Crystal; Symmetry; System; Theory; Remark; Result
gaseous SnH(NH2)2; -; name: diamidohydridotin; binary-encounter-Bethe (BEB) theory on G0W0 levels//ωB97X-D3(BJ); not checked against measurements; "electron-impact TICS at 50 eV 10.3 Å²; electron-impact TICS at 70 eV 10.6 Å²; electron-impact TICS at 100 eV 10.1 Å²; electron-impact TICS at 200 eV 7.75 Å²; electron-impact TICS at 500 eV 4.44 Å²; electron-impact TICS at 1000 eV 2.66 Å²"
monoclinic ZrO2(001) bearing 7.5 bridging OH per nm² (hydroxylated); -; "reaction O-Zr(NMe2)3* + H2O → O-Zr(NMe2)2(OH)* + HNMe2 (co-reactant's ligand exchange; following O-H* + Zr(NMe2)4 → O-Zr(NMe2)3* + HNMe2; the grafted Zr is bonded to two O and one OH of the surface), cell area 1.07 nm²"; transition-state theory on HSE06-D3(BJ)//r²SCAN+rVV10; "r2SCAN+rVV10 missed its lab check on barriers; a higher saddle may lie on the way; a lower path may exist; the barrier may be largely the molecule's release from another site"; "log10 of the barrier-crossing rate in s⁻¹ per vacant site from the gas phase at 100 °C and 1 Torr 4.0; log10 of the barrier-crossing rate in s⁻¹ per vacant site from the gas phase at 200 °C and 1 Torr 3.5; log10 of the barrier-crossing rate in s⁻¹ per vacant site from the gas phase at 300 °C and 1 Torr 3.2; log10 of the barrier-crossing rate in s⁻¹ per vacant site from the gas phase at 400 °C and 1 Torr 3.0; decadic logarithm of the unimolecular rate constant (s⁻¹) for reaction of the adsorbed complex at 100 °C 4.2; decadic logarithm of the unimolecular rate constant (s⁻¹) for reaction of the adsorbed complex at 200 °C 6.0"
cubic InAl3P4; No. 215; In-site Cd, ordered phase of the alloy; HSE06; -; "nearest-neighbour Cd–P distance, charge state 0 2.50 Å; Cd off-site displacement, q = 0 0.06 Å; nearest-neighbour Cd–P distance, charge state -1 2.52 Å; Cd off-site displacement, q = -1 0.01 Å"
(Mg, Hf) co-doped layered hexagonal Al0.67Sc0.33N with 4.17% Mg and 4.17% Hf on the cation sites, layers held flat; -; fully relaxed Al28Sc16Hf2Mg2N48 supercell, one special quasi-random structure; r²SCAN; not checked against measurements; "lattice parameter a 3.465 Å; cell length c 4.321 Å"
OCH3-terminated α-cristobalite SiO2(101) at 4.9 OCH3 nm⁻²; -; etch step (*O)3Si(OCH3) + HF(g) → (*O)3SiF + CH3OH(g) (HF replacing OCH3), cell area 1.63 nm²; HSE06-D3(BJ)//r²SCAN+rVV10; -; "computed initial thin-slab band gap including surface states 6.95 eV; highest occupied orbital energy of the initial slab on the absolute vacuum scale -7.59 eV; vacuum-aligned LUMO level of the starting slab -0.64 eV; computed E_gap (thin slab, incl. surface states, TS) 6.83 eV; computed HOMO–LUMO gap of the thin slab after the step (including surface states, any gaseous product removed) 7.07 eV; E_HOMO of the reacted slab (E_vac = 0, any gas product removed) -7.68 eV"
decomposition AlH(CH3)* → AlH* + CH3* on CuAl(001) in its η2 phase (Al/Cu-terminated, axes b < c < a); -; -; RPBE//rev-vdW-DF2; the barrier may be too low, as DFT didn't follow the whole path; activation barrier relative to the adsorbed reactant 1.00 eV
diamond-cubic Ge; -; complex of substitutional N and substitutional In, at the measured lattice, charge -1, spin 1/2, about C3v symmetry, nucleus: Ge with 4 Ge at 2.45 to 2.47 Å, 6.36 Å from the atom with the most spin, mean of 6 alike; PBEsol on HSE06 geometries; "the cell is far too small for this state; sensitive to the k-mesh"; net spin within the atom's Voronoi cell 0.012 electrons
aqueous [Pt(HSO4)(H2O)3]⁺; -; "square planar, singlet, ligand bound by 1 sulfuryl O, protonated at sulfuryl O; ligand, in any protonation state: sulfate"; ωB97M-V/SMD//B3LYP-D4 with no outer waters; -; "E(HOMO) -10.216 eV; energy of the lowest unoccupied molecular orbital (which may be diffuse) 0.097 eV; solvation free energy (continuum model) -452.8 kJ/mol; electric dipole moment μ (centre-of-mass origin) 21.37 D"
HCHO* dissociation to CH2* and O* on Rh(111) with 1.9 preadsorbed methylcyclopentadienyl groups per nm²; -; supercell area of 1.57 nm²; rev-vdW-DF2; "this method missed its lab check on clean surfaces' barriers; the clean surface's cell may differ in width"; transition-state energy relative to that on the clean surface, both referenced to the gas phase -0.01 eV
reduced-density amorphous InGaZnO4 (ρ = 5.24 g cm⁻³); -; "Ga atom (bonded to 4 O; 4.00 Å from the defect) at an O vacancy (charge +2; the missing O was bonded to 1 In, 1 Ga and 1 Zn; nearest metals Zn at 1.8 Å, In at 2.3 Å, Ga at 2.5 Å, Ga at 3.5 Å and In at 4.0 Å)"; LAK on r²SCAN geometries; "such values missed their lab check; a learned potential made the glass; includes a lasting rearrangement of the glass"; ⁷¹Ga quadrupole coupling C_Q (eQV_zz/h) 24.9 MHz
tetragonal MgZnSe2; No. 115; Zn-site Al, chemically ordered alloy, elemental reservoirs (Δμ_i = 0 for all species); r²SCAN+rVV10 with HSE06 band edges; not checked against measurements; "defect formation energy E^f for a mid-gap Fermi level -0.53 eV; lowest-formation-energy charge state at midgap 1 e"
(100) cubic BeTe surface; No. 216; asymmetric Be/Te-terminated (1×1) slab, 19.8 Å thick, cut across a 1.42 Å interlayer gap and relaxed; r²SCAN; "the clean faces are a reconstruction, which may need heat to form; may depend on the slab's thickness"; "vacuum work function (on the side cut with Be outermost) 3.5 eV; vacuum work function (on the side cut with Te outermost) 6.3 eV"
crystalline Ge(001) with a nitrided GeO2 overlayer; -; "O atom (bonded to 1 P at 1.60 Å and 1 Ge at 1.75 Å with an angle of 141°; bonded to the added P; 3.5 Å into the amorphous GeO2 from the interface) at a Ge dangling bond (backed by three O) with P in place of the Ge (charge 0; 5.1 Å into the amorphous GeO2 from the interface) in a stack"; PBEsol ΔSCF on HSE06 geometries; "atoms' shifts narrowly missed their lab check; one small model of the interface"; "ΔE_B(O 1s) relative to the same atom in the defect-free system 0.40 eV; ΔE_B^initial(O 1s) vs. the same atom without the defect 0.25 eV; final-state relaxation contribution to the O 1s BE shift vs. the same atom with no defect 0.15 eV"
gaseous guan; -; name: the neutral radical of the N,N'-diisopropyl-2-dimethylamidoguanidinato ligand; binary-encounter-Bethe (BEB) theory on G0W0 levels//ωB97X-D3(BJ); not checked against measurements; "k_iz (Maxwellian, T_e = 2 eV) 7.8e-16 m³/s; k_iz (Maxwellian, T_e = 3 eV) 6.2e-15 m³/s; k_iz (Maxwellian, T_e = 5 eV) 4.1e-14 m³/s; k_iz (Maxwellian, T_e = 10 eV) 2.2e-13 m³/s"
polar orthorhombic (Pca21) HfO2 with Ca on 6.25% of the cation sites and W on 6.25% of the cation sites; -; σ = 0, one Hf28Ca2W2O64 SQS supercell, coherent polarization reversal with polar/spacer layer exchange; HSE06 on r²SCAN+rVV10 geometries; another path to the same state is lower; computed VBM–CBM gap (at the transition state) 4.4 eV
In-Zn-O in the amorphous phase (In:Zn at. ratio 1:1); -; "O atom (neighbours Zn at 2.00 Å (which has 4 O), In at 2.12 Å (6 O), In at 2.13 Å (3 O), In at 2.25 Å (6 O); 3.93 Å from the defect) at an O vacancy holding one H (charge 0; as H on metal; the missing O was bonded to 2 In and 1 Zn; nearest metals Zn at 1.9 Å, In at 2.1 Å, In at 2.9 Å, In at 3.2 Å and In at 3.4 Å)"; HSE06 on r²SCAN geometries; "not checked against measurements; a learned potential made the glass; it may ionize in a larger cell; this form is never the stable one in HSE06"; "Fermi contact coupling A_iso of ¹⁷O -52.5 MHz; smallest-magnitude principal component of the oxygen-17 hyperfine interaction -43.3 MHz; ¹⁷O hyperfine coupling A_yy (intermediate-magnitude principal value) -43.6 MHz; largest-magnitude principal value of the ¹⁷O hyperfine tensor -70.4 MHz"
amorphous phase of As2Se3; -; one N2 molecule, static, min.-energy site, 1 cell, d(center–nearest atom) = 2.93 Å in pristine glass, min. contact d(N···Se) = 3.33 Å; r²SCAN+rVV10; a learned potential made the glass; "rigid-host harmonic ω_max of the guest 2480 cm⁻¹; 2nd highest harmonic eigenfrequency of the guest with the glass immobilised 110 cm⁻¹; 3rd highest harmonic frequency of the guest (host atoms fixed) 80 cm⁻¹; guest harm. vib. freq. (4th highest, glass fixed) 70 cm⁻¹; guest harm. vib. freq. (5th highest, glass fixed) 70 cm⁻¹"
initially bare Cu(111), after adding 9.1 Cl per nm²; -; one impact of a neutral 35 eV Ar atom, incident along the normal, aimed at a point 0.1 Å from the middle of the widest gap between the top atoms, on a line that passes 0.09 Å from Cu 0.5 Å below the top and 1.39 Å from Cu 2.5 Å below the top, slab at 0 K, at the moment of the greatest force on the projectile; PBEsol on r²SCAN geometries; "not checked against measurements; one trajectory, not a mean"; potential energy with respect to the substrate at rest and the projectile at infinite separation 22.20 eV
rutile TiO2 with 2 Al for Ti and 1 Mo for Ti in 8 formula units; -; lowest arrangement found, stress-free, space group Imm2, the ideal rutile cell's axes a ≤ b, single domain at 0 K and fixed strain; r²SCAN+rVV10 with PBEsol's Born charges and ε∞; "this method missed its lab check; another form of the cell is lower in this method; functionals give different space groups; the cell is polar, so this may be a frozen ferroelectric's response; undoped rutile TiO2 comes out much too soft"; "isotropic average of the static dielectric tensor 85.1; ε_s along a 98.1; static relative permittivity along the b axis 98.1; ε_c(0) 58.9"
Ga2O3 (amorphous); -; "O atom (bonded to 3 Ga; 3.37 Å from the defect) at an O vacancy (charge 0; the missing O was bonded to 3 Ga; nearest metals Ga at 1.4 Å, Ga at 1.7 Å, Ga at 2.3 Å, Ga at 3.3 Å and Ga at 3.4 Å)"; r²SCAN; "such values missed their lab check; a learned potential made the glass; includes a lasting rearrangement of the glass"; "nuclear quadrupole coupling constant C_Q of ¹⁷O 5.63 MHz; electric field gradient asymmetry parameter 0.14"
ZrAl3; I4/mmm; D023 structure; r²SCAN; -; "Bader charge of Zr on the site beside 12 Al 0.81 e; Bader charge of Al on the site beside 8 Al and 4 Zr, the lower of its 2 distinct values -0.33 e; Bader charge of Al on the site beside 8 Al and 4 Zr, the higher of its 2 distinct values -0.23 e; net Bader charge of Al on the site with 4 Zr and 8 Al nearest neighbors -0.25 e"
4H-SiC; No. 186; complex of the H interstitial and Si-site As, Si_h site, net magnetic moment 0 μB at q = +2 and 1 μB at q = +1, not the lowest-energy form but a metastable one at q = +1; HSE06; "one charge is never the lowest (negative U); the pair isn't bound at some charges; one vibration describes it poorly; such barriers missed their lab check, and real ones can be far lower"; hole capture barrier E_b (classical, CCD, initial charge state q = +1) 0.09 eV
uncovered (0001) face of ruthenium; -; band of the antisymmetric Ru-O stretch of O bonded to three Ru (3 modes per cell) at the reacting site after the step RuO4 → RuO3* + O*, 1.0 nm² surface cell; r²SCAN+rVV10; the product may have lower forms; "average length of the stretching bonds 1.977 Å; Cartesian harmonic force constant k coupling the two atoms along their bond 9.2 eV/Å²"
β-Si3N4; No. 176; Si-site Bi, charge -2, spin 1/2, about Cs symmetry, nucleus: Si with 4 N at 1.67 to 1.78 Å, 3.46 Å from the atom with the most spin, mean of 2 alike; HSE06; the isotropic part lacks core polarization; "²⁹Si principal hyperfine coupling constant (smallest in magnitude) -0.67 MHz; ²⁹Si principal hyperfine coupling constant (intermediate in magnitude) 2.55 MHz; silicon-29 hyperfine interaction along the principal axis of strongest coupling 3.24 MHz"
HfZrO4; No. 7; complex of Hf-site Y and Hf-site Sc, ordered alloy, ground-state structure in each charge state; HSE06; not checked against measurements; "lowest principal value of the force dipole tensor at defect charge q = 0 (positive when it dilates the crystal) 9.4 eV; intermediate eigenvalue of the elastic dipole tensor in charge state 0 (positive for lattice expansion) 17.4 eV; maximum eigenvalue of the elastic dipole tensor P_ij for q = 0 (positive = expansive) 23.5 eV"
In-Zn-O in the amorphous phase (In:Zn at. ratio 1:2); -; "In atom (bonded to 5 O; 2.73 Å from the defect) at interstitial H (charge +1; as a hydroxyl; nearest metals Zn at 2.3 Å, In at 2.7 Å, Zn at 2.8 Å, In at 2.9 Å and Zn at 3.0 Å)"; r²SCAN; "such values missed their lab check, which had only other elements; a learned potential made the glass; includes a lasting rearrangement of the glass"; "¹¹⁵In NQCC (C_Q) 152 MHz; electric field gradient asymmetry parameter 0.89"
interstitial Rh in amorphous Zr2Al2O7; -; defect charge 0, ensemble average over cells; PBEsol on r²SCAN geometries; "not checked against measurements; a learned potential made the glass"; barrier for 10 Å migration out of its deepest site 1.56 eV
Ga-Zn-O in the amorphous phase (Ga:Zn at. ratio 2:1); -; "Ga atom (bonded to 4 O; 3.00 Å from the defect) at an O vacancy holding one H (charge -1; as H on metal; the missing O was bonded to 2 Ga and 2 Zn; nearest metals Ga at 1.8 Å, Zn at 2.1 Å, Zn at 2.1 Å, Ga at 2.4 Å and Ga at 3.3 Å)"; r²SCAN; "such values missed their lab check; a learned potential made the glass; metals trap two of the electrons; includes a lasting rearrangement of the glass"; "⁷¹Ga quadrupole coupling C_Q (eQV_zz/h) 10.7 MHz; electric field gradient asymmetry parameter 0.44"
the reactant complex of the gas-phase ligand exchange WHF5 + AlH3 → WH2F4 + AlH2F; -; singlet; ωB97M-V//ωB97X-D3(BJ); not checked against measurements; enthalpy minus the summed enthalpies of the isolated reactants, all at 298 K -92.4 kJ/mol
In-Zn-O in the amorphous phase (In:Zn at. ratio 1:5); -; "Zn atom (bonded to 4 O; to 5 O without the defect; 2.47 Å from the defect) at interstitial H (charge -1; as a hydroxyl; nearest metals Zn at 2.3 Å, Zn at 2.3 Å, Zn at 2.5 Å, Zn at 2.5 Å and In at 2.6 Å)"; r²SCAN; "such values missed their lab check; a learned potential made the glass; it may ionize in a larger cell; metals trap two of the electrons, and in HSE06 such forms are almost never as stable as charge +1"; "⁶⁷Zn quadrupolar coupling constant C_Q -24.6 MHz; electric field gradient asymmetry parameter 0.72"
gas-phase reaction IrCl3 + HCOOH → Ir(HCOO)Cl2 + HCl; -; -; PBE0-D3(BJ)//ωB97X-D3(BJ); "the same calculation in ωB97M-V missed its lab check on activation energies; strong spin-orbit coupling is left out"; enthalpy of activation at 298 K (triplet pathway, from separated reactants) -7.4 kJ/mol
elementary step NH3* → NH2* + H* on NiAl(110) (Al/Ni termination, NH precoverage 6.4 nm⁻²); -; supercell area of 0.94 nm²; optB88-vdW//rev-vdW-DF2; "the same calculation in rev-vdW-DF2 missed its lab check on clean surfaces' barriers; the surface itself rearranges"; activation barrier relative to the adsorbed reactant 1.01 eV